With HSE06 hybrid DFT, we obtain for V_F in As1 F6 Li1 (R-3) a transition level ε(+/0) measured from the VBM of 4.85 eV, a donor ionization energy (+/0) of 3.53 eV, an acceptor ionization energy (0/-) of 5.75 eV and a transition level ε(0/-) measured down from the CBM of 2.63 eV.

Calculations on H_i in Hf2 N2 O1 (P1) with DD-RSH-CAM yield a transition level ε(+/-) measured from the VBM of 2.48 eV and a transition level ε(+/-) measured down from the CBM of 1.07 eV.

Calculations on F_O in O4 Sr1 W1 (P4/nbm) with r²SCAN with HSE06 band edges (remark: further charges may be stable) yield a transition level ε(+/0) measured from the VBM of 4.17 eV and a donor ionization energy (+/0) of 1.17 eV.

Calculations on V_O in H2 O3 P1 Rb1 (P21/c) (reduced coordinates (0.33, 0.13, 0.76), position 4e) with HSE06 hybrid DFT yield a transition level ε(2+/0) measured from the VBM of 3.05 eV and a transition level ε(2+/0) measured down from the CBM of 5.04 eV.

With r²SCAN with HSE06 band edges, we obtain for V_Cu in Al1 Cu1 Se1 Te1 (Cc) an acceptor ionization energy (0/-) of 0.07 eV and a transition level ε(0/-) measured down from the CBM of 2.09 eV.

With r2SCAN meta-GGA, we obtain for V_Ga in As1 Ga1 (remark: v_Ga can rearrange into a lower defect) a transition level ε(-/2-) measured from the VBM of 0.35 eV and a transition level ε(2-/3-) measured from the VBM of 0.54 eV.

Calculations on V_Hf-V_O in zircon-type HfSiO4 with PBE0 (remark: the host may rearrange around v_Hf–v_O(+3); v_Hf–v_O(+3) may not be converged; the host may rearrange around v_Hf–v_O(+2)) yield a transition level ε(3+/2+) measured from the VBM of 0.90 eV.

Calculations on F on O's site in O1-NiO2 (P-3m1) with HSE06 hybrid DFT yield a transition level ε(+/0) measured from the VBM of 1.08 eV, a donor ionization energy (+/0) of 1.40 eV, an acceptor ionization energy (0/-) of 1.30 eV and a transition level ε(0/-) measured down from the CBM of 1.18 eV.